Simulation summary

EAM (force field) gives Co2PdPt2 (C2/m) (remark: without LO-TO splitting) a highest optical phonon frequency at Γ of 248 cm⁻¹.
r²SCAN+D3(BJ) predicts that C24H12B2N4S4 (P-1) (under 1 GPa) (remark: without LO-TO splitting) has a highest optical phonon frequency at Γ of 3225 cm⁻¹.
DFT-PBEsol gives PbBiAsS5 (P-1) (remark: without LO-TO splitting) a highest optical phonon frequency at Γ of 413 cm⁻¹.
PET-OMat-S (machine-learned potential) predicts that Mn4Co8Ge3Si (R-3m) (remark: without LO-TO splitting) has a highest optical phonon frequency at Γ of 315 cm⁻¹.
PET-OMat-S (machine-learned potential) predicts that HfTi2Al2N5 (R-3m) (remark: without LO-TO splitting) has a highest optical phonon frequency at Γ of 696 cm⁻¹.
PET-MAD-S 1.6 (machine-learned potential) gives Pb2BiSbTe5 (P1) (remark: without LO-TO splitting) a highest optical phonon frequency at Γ of 142 cm⁻¹.
PET-OMat-S (machine-learned potential) predicts that CsGeS3 (P-1) (remark: without LO-TO splitting) has a highest optical phonon frequency at Γ of 400 cm⁻¹.
MACE-MPA-0 (machine-learned potential) predicts that Ca2Ir2Al (Immm) (remark: without LO-TO splitting) has a highest optical phonon frequency at Γ of 319 cm⁻¹.